{"compound": "SnGeSb₄Te₈", "space_group": "P2/m, No. 10", "method": "rev-vdW-DF2", "formation energy [eV per atom]": -0.2}
{"compound": "theta-Al₂O₃", "method": "HSE06@PBE", "calculated direct gap Eg,dir [eV]": 6.676, "experiment": "Al2O3 (α (corundum), R-3c): band gap 9.0 eV (approximate value)"}
{"compound": "ordered CoGe₀.₅Si₀.₅", "space_group": "P2₁, No. 4", "system": "(100) surface plane, 4.5 Å thick film", "method": "DFT (PBE)", "surface energy [J/m2]": 1.4}
{"compound": "ordered Mg₀.₃₇₅Zn₀.₆₂₅O", "space_group": "Cm, No. 8", "system": "point defect Ga_{Zn} (site 2 of 4), 1 of 10 replaced", "method": "DFT (PBE)", "energy of substitution [eV]": 0.0}
{"compound": "B-Ta2O5", "space_group": "C2/c", "system": "(001) surface, 8.0 Å film", "method": "DFT (PBEsol)", "surface energy [J/m2]": 1.6}
{"compound": "ThCl4", "space_group": "I41/amd", "system": "(110) surface, 11.9 Å film", "method": "r2SCAN meta-GGA", "ionization potential [eV]": 8.5}
{"compound": "Sn₃S₄Se₂", "space_group": "C2/m, No. 12", "system": "2D sheet, 2 layers thick", "method": "PET-MAD-S 1.6+D3(BJ) (machine-learned potential)", "energy of cleavage [J/m2]": 0.3}
{"compound": "ordered In₀.₆Al₀.₄P", "space_group": "Imm2, No. 44", "method": "SevenNet-0 (machine-learned potential)", "mean atomic volume [Å³/atom]": 24}